Calculated properties

Within DFT (r2SCAN), an extra H atom in amorphous TiN (in one cell, at the most stable site, with nearby atoms Ti 1.91, Ti 1.93, Ti 2.02, Ti 2.02 Å away, without zero-point energy) (remark: not checked against measurements; a learned potential made the glass) is found to have an absorption energy per atom at the most stable site relative to H2 gas of -0.72 eV.
a single O atom inserted into amorphous Ta50Si20N30 (before zero-point correction, for one supercell, atom in its lowest-energy position 1.98 Å, 2.08 Å, 2.18 Å and 2.33 Å from four nearby Ta atoms) was studied in PBEsol on rescaled r2SCAN geometries (remark: not checked against measurements; the glass itself settled at a site, which makes this unsure; a learned potential made the glass), where its incorporation energy per atom at the most stable site (triplet O2 gas reference) equals -3.42 eV.
Within DFT (r2SCAN), a single H atom inserted into amorphous Ti35Al15N50 (in one cell, at the most stable site, with nearby atoms Al 1.84, Ti 1.92, Ti 2.06 Å away, without zero-point energy) (remark: not checked against measurements; a learned potential made the glass) is found to have an absorption energy per atom at the most stable site relative to H2 gas of -0.77 eV.
an extra H atom in amorphous MoN (in one cell, at the most stable site, with nearby atoms Mo 1.84, Mo 1.94, Mo 2.24 Å away, without zero-point energy) was studied in RPBE on rescaled r2SCAN geometries (remark: not checked against measurements; a learned potential made the glass), where its absorption energy per atom at the most stable site relative to H2 gas equals -0.07 eV.
a single O atom inserted into amorphous W36Si14N50 (in one cell, at the most stable site, with nearby atoms Si 1.63, W 2.02, W 2.21 Å away, without zero-point energy) was studied in RPBE on rescaled r2SCAN geometries (remark: not checked against measurements; a learned potential made the glass), where its incorporation energy per atom at the most stable site (triplet O2 gas reference) equals -3.60 eV.
Within RPBE on rescaled r2SCAN geometries, a single F atom inserted into amorphous WSi2 (one simulated sample, most stable site, local environment of Si at 1.73, 2.36 and 2.45 Å, neglecting zero-point motion) (remark: not checked against measurements; a learned potential made the glass) is found to have an absorption energy per atom at the most stable site relative to F2 gas of -2.21 eV.
Within RPBE on rescaled r2SCAN geometries, a single O atom inserted into amorphous Ta50C25N25 (one simulated sample, most stable site, local environment of Ta at 1.98, 1.99 and 2.17 Å, neglecting zero-point motion) (remark: not checked against measurements; a learned potential made the glass) is found to have an incorporation energy per atom at the most stable site (triplet O2 gas reference) of -3.17 eV.
a single C atom inserted into amorphous WSi2 (in one cell, at the most stable site, with nearby atoms Si 1.87, Si 1.93, Si 1.98, Si 1.99, Si 1.99 Å away, without zero-point energy) was studied in DFT (r2SCAN) (remark: not checked against measurements; a learned potential made the glass), where its solution energy at the most stable site (per atom, from diamond) equals 0.65 eV.
Within DFT (r2SCAN), a single N atom inserted into amorphous TaN (in one cell, at the most stable site, with nearby atoms Ta 2.07, Ta 2.08, Ta 2.10, Ta 2.16, Ta 2.23 Å away, without zero-point energy) (remark: not checked against measurements; a learned potential made the glass) is found to have an absorption energy per atom at the most stable site relative to N2 gas of -2.06 eV.
Within RPBE on rescaled r2SCAN geometries, a single Cl atom inserted into amorphous Ti42Si8N50 (before zero-point correction, for one supercell, atom in its lowest-energy position 2.44 Å, 2.55 Å, 2.62 Å and 2.75 Å from four nearby Ti atoms) (remark: not checked against measurements; a site's energy may be too low, if the glass itself settled; a most stable site has a host atom moved to another place, and a lower one may have been missed; a learned potential made the glass) is found to have an absorption energy per atom at the most stable site relative to Cl2 gas of -1.51 eV.
Within RPBE on rescaled r2SCAN geometries, an extra C atom in amorphous W2N (in one cell, at the most stable site, with nearby atoms W 2.04, W 2.05, W 2.17, W 2.21, W 2.22, W 2.42 Å away, without zero-point energy) (remark: not checked against measurements; a learned potential made the glass) is found to have a solution energy at the most stable site (per atom, from diamond) of -0.26 eV.
a single N atom inserted into amorphous Ti42Si8N50 (averaged over supercells, no ZPE correction) was studied in PBEsol on rescaled r2SCAN geometries (remark: not checked against measurements; the glass itself settled at a site, which makes this unsure; a most stable site has a host atom moved to another place, and a lower one may have been missed; a learned potential made the glass), where its absorption energy per atom at the most stable site relative to N2 gas equals -2.22 eV.
a single Cl atom inserted into amorphous Ta36Si14N50 (in one cell, at the most stable site, with nearby atoms Ta 2.52, Ta 2.54, Ta 2.75, N 2.84, Ta 2.86, N 2.87, N 2.88 Å away, without zero-point energy) was studied in RPBE on rescaled r2SCAN geometries (remark: not checked against measurements; a most stable site has a host atom moved to another place, and a lower one may have been missed; a learned potential made the glass), where its absorption energy per atom at the most stable site relative to Cl2 gas equals -1.20 eV.
Within PBEsol on rescaled r2SCAN geometries, a single C atom inserted into amorphous Ti42Si8N50 (before zero-point correction, for one supercell, atom in its lowest-energy position 1.89 Å, 1.91 Å, 1.93 Å and 1.94 Å from four nearby Si atoms) (remark: not checked against measurements; a site's energy may be too low, if the glass itself settled; a learned potential made the glass) is found to have a solution energy at the most stable site (per atom, from diamond) of -0.27 eV.
Within RPBE on rescaled r2SCAN geometries, a single F atom inserted into amorphous Mo2C (averaged over supercells, no ZPE correction) (remark: not checked against measurements; a most stable site has a host atom moved to another place, and a lower one may have been missed; a site's energy may be too low, if the glass itself settled; a learned potential made the glass) is found to have an absorption energy per atom at the most stable site relative to F2 gas of -1.22 eV.
Within PBEsol on rescaled r2SCAN geometries, a single O atom inserted into amorphous Mo2C (before zero-point correction, for one supercell, atom in its lowest-energy position 2.03 Å, 2.05 Å, 2.09 Å and 2.10 Å from four nearby Mo atoms) (remark: not checked against measurements; a learned potential made the glass) is found to have an incorporation energy per atom at the most stable site (triplet O2 gas reference) of -2.73 eV.